PBEsol predicts that the (110) face of ordered Sc0.8Al0.2N in I4/m (19.6 Å film) has a specific surface energy of 2.17 J m⁻².

vdW-DF predicts that the (110) face of quicklime (CaO) (13.3 Å film) (remark: doubtful: it includes the strain energy of another functional's geometry) has a specific surface energy of 1.73 J m⁻². Measurements on CaO (Fm-3m) find a mean surface energy of 1.37 J/m² (296 K, surface enthalpy from heat of dissolution of powder, heat of solution calorimetry).

r2SCAN gives the (001) face of NiAsSe in P2_13 (11.8 Å film) (remark: doubtful: it includes the strain energy of another functional's geometry) a specific surface energy of 0.54 J m⁻².

PBEsol gives the (001) face of ZrSi2-type hafnium disilicide (7.3 Å film) a specific surface energy of 1.73 J m⁻².

PBEsol gives the (110) face of Heusler LiAg2Sn in Fm-3m (6.9 Å film) a specific surface energy of 0.82 J m⁻².

PBEsol predicts that the (11-20) face of cadmium metaarsenate (CdAs2O6) in P-31m (7.3 Å film) has a specific surface energy of 1.14 J m⁻².

PET-OMAD-S+D3(BJ) (machine-learned potential) predicts that the (010) face of ordered Zr0.5Ti0.5S2 in P2_1/m (3.7 Å film) has a specific surface energy of 0.77 J m⁻².

PBEsol predicts that the (001) face of MgCuAs in P4/nmm (18.7 Å film) has a specific surface energy of 0.66 J m⁻².

PBE gives the (110) face of molybdenum (Mo) (15.6 Å film) a specific surface energy of 2.89 J m⁻². Experiment gives Mo (Im-3m) a mean surface energy of 1.96 J/m² (at melting point).

EAM (force field) gives the (110) face of body-centered cubic tantalum metal (4.6 Å film) a specific surface energy of 1.75 J m⁻². As measured, Ta (bcc, Im-3m) has a mean surface energy of 2.8 J/m².

LDA gives the (101) surface of MnFe in P4/mmm (11.9 Å film) (remark: doubtful: it includes the strain energy of another functional's geometry) a specific surface energy of 3.11 J m⁻².

MACE-MPA-0 (machine-learned potential) predicts that the (110) face of Fe4Ni3 in C2/m (3.9 Å film) has a specific surface energy of 2.10 J m⁻².

MACE-MPA-0 (machine-learned potential) gives the (11-20) face of CoAgAs4 in R-3m (6.3 Å film) a specific surface energy of 0.38 J m⁻².

PBEsol predicts that the (11-20) face of Rb2PdC2 in P-3m1 (5.3 Å film) has a specific surface energy of 0.23 J m⁻².

LDA (VWN) predicts that the (001) face of rock-salt indium(III) phosphide in Fm-3m (8.2 Å film) (remark: doubtful: it includes the strain energy of another functional's geometry) has a specific surface energy of 0.61 J m⁻². Measurements on InP (F-43m) find a surface energy of 0.86 J/m² ((110) face, fracture surface energy).

PET-OMat-S (machine-learned potential) gives the (0001) face of FeRu3 in P6_3/mmc (10.4 Å film) a specific surface energy of 2.35 J m⁻².